Computed values

With rev-vdW-DF2, we obtain for the reaction TiCp2(NH)* → TiCp2* + NH* on N/Ti-terminated TiN(100) a transition-state Ti–N bond length for the bond being broken of 4.16 Å, a magnitude of the imaginary frequency at the transition state in the rigid-slab approximation of 31 cm⁻¹, a net adsorbate charge at the transition state from Bader analysis of -0.79 e and a zero-point energy contribution to the forward activation barrier of -0.06 eV.